With rev-vdW-DF2//r2SCAN+rVV10, we obtain for the etch step (*O)2SiF2 + COF2(g) → (*O)SiF3 + *OCOF (COF2 breaking the Si-O back bond; once the site has reacted with 1 HF) on amorphous SiO2 with 4.1 F per nm² (at the Si that starts bonded to F at 1.56, F at 1.57, O at 1.60 and O at 1.60 Å, whose 1.60 Å bond breaks, 1.45 nm² cell) (remark: r2SCAN+rVV10 missed its lab check on barriers; one patch of a glass that a learned potential made; one site of one small amorphous model; the surface is metastable, as it has a lower form) an activation barrier (from the adsorbed state) of 1.77 eV, a transition-state energy (relative to the separated reactants) of 1.40 eV, a reverse barrier of 1.93 eV and an overall barrier (largest rise from any state to a later one) of 1.77 eV.
Calculations on the reaction Si-H + H2S → Si-SH + H2 of one molecule with one Si-H bond in hydrogenated amorphous silicon, with 10% H (modelled as H12Si108) (at the bond with the lowest transition state found) with rev-vdW-DF2 on r2SCAN+rVV10 geometries (remark: barely checked against measurements; a learned potential made the glass; probably about 0.2 eV too low, to judge by coupled cluster on molecules; a higher saddle may lie on the way; the gap nearly closes, so one determinant may be unreliable; includes the molecule's move from another atom, where it may react more easily) yield an activation barrier (from the molecule's lowest state beside the bond) of 0.73 eV.
Calculations on the reaction O-H* + In(NMe2)3 → O-In(NMe2)2* + HNMe2 (first ligand exchange) on a-InGaZnO4 slab with a surface OH concentration of 6.9 per nm² (1.16 nm² supercell) with RPBE//r2SCAN+rVV10 (remark: r2SCAN+rVV10 missed its lab check on barriers; a barrierless path may exist; a higher saddle may lie on the way; a lower path may exist; one patch of a glass that a learned potential made) yield an activation barrier (from the adsorbed state) of 0.48 eV, a transition-state energy (relative to the separated reactants) of 0.40 eV and a reverse barrier (from the adsorbed products) of 0.03 eV.
With HSE06-D3(BJ)//r2SCAN+rVV10, we obtain for the reaction Sb(CH3)3(g) → Sb(CH3)2* + CH3* (dissociative adsorption; Sb(CH3)2 goes to the As atom and CH3 to the In atom) at two bonded surface atoms (bare In and bare As) on clean InAs(110) (1.57 nm² cell) (remark: r2SCAN+rVV10 missed its lab check on barriers; a higher saddle may lie on the way) an activation barrier (from the adsorbed state) of 2.08 eV, a transition-state energy (relative to the separated reactants) of 0.79 eV and a reverse barrier of 2.14 eV.
With rev-vdW-DF2//r2SCAN+rVV10, we obtain for the etch step (*Ge)3GeBr + H2O(g) → (*Ge)3Ge(OH) + HBr(g) (H2O replacing Br) on Ge(111) with a full layer of Br, one on each top Ge atom (1.25 nm² surface cell) (remark: r2SCAN+rVV10 missed its lab check on barriers) an activation barrier (from the adsorbed state) of 1.24 eV, a transition-state energy (relative to the separated reactants) of 1.12 eV, a reverse barrier (from the adsorbed products) of 0.75 eV and an overall barrier (largest rise from any state to a later one, desorption included) of 1.24 eV.
Calculations on the etch step (*Si)(*SiH)Si(OH)2 + HF(g) → (*Si)SiF(OH)2 + *SiH2 (HF breaking the Si-Si chain bond; once the site has reacted with 1 H2O) on Si(110), with one H on each top Si atom (1.25 nm² cell) with HSE06-D3(BJ)//r2SCAN+rVV10 (remark: r2SCAN+rVV10 missed its lab check on barriers) yield an activation barrier (from the adsorbed state) of 1.79 eV, a transition-state energy (relative to the separated reactants) of 1.26 eV and a reverse barrier of 1.72 eV.
With HSE06-D3(BJ)//r2SCAN+rVV10, we obtain for the reaction CH3* + H* → CH4(g) (recombinative desorption) at the two atoms of one dimer (Ge-CH3 and Sn-H) on otherwise clean Ge(001)-2×1 (2.56 nm² cell) (remark: r2SCAN+rVV10 missed its lab check on barriers; the surface rearranged as it relaxed) an activation barrier of 1.84 eV and a reverse barrier (from the adsorbed products) of 1.58 eV.
With RPBE//r2SCAN+rVV10, we obtain for the etch step (*N)2(*NH)SiH + HF(g) → (*N)2(*NH)SiF + H2(g) (HF replacing H) on β-Si3N4(0001) surface with 6.0 NH2 groups and 6.0 NH groups per nm² (1.50 nm² surface cell) (remark: r2SCAN+rVV10 missed its lab check on barriers) an activation barrier (from the adsorbed state) of 1.75 eV.
With ωB97M-V//r2SCAN+rVV10, we obtain for the reaction O-H* + Si2Cl6 → O-Si(SiCl3)Cl2* + HCl (first ligand exchange; SiCl3 = trichlorosilyl) on Si0.5Ge0.5(100), each dimer Si-OH/Ge-H, with the orientation alternating between the two sides of the row (1.22 nm² surface cell) (remark: r2SCAN+rVV10 missed its lab check on barriers; one random arrangement of the alloy) an activation barrier (from the adsorbed state) of 0.66 eV, a transition-state energy (relative to the separated reactants) of -0.04 eV, a reverse barrier (from the adsorbed products) of 0.98 eV and an overall barrier (largest rise from any state to a later one, desorption included) of 0.66 eV.